Q: What does rigid-ion Morse (force field) give for ordered Ge<sub>0.5</sub>Si<sub>0.5</sub>O<sub>2</sub> (C222<sub>1</sub>, #20)?
A: The V/N is 18 Å³ per atom.